Simulation summary

Q: What does r²SCAN+rVV10 give for a film of niobium(100) on TbHg(100)?
A: The separation work is 2.80 J m⁻², the shortest distance across the interface is 2.98 angstrom and the V$_{CPD}$ is 0.253 eV.

Task: estimate the r²SCAN+rVV10 result for palladium(111) bonded to fluorite-structured lead fluoride (111) (remark: this method failed a lab check: a work of adhesion's change between two substrates).
Answer: ideal work of separation (W$_{sep}$) 0.840 J m⁻², interfacial work of adhesion (bounded above by 2γ of the metal) 0.844 J m⁻² and Young–Dupré contact angle 124 °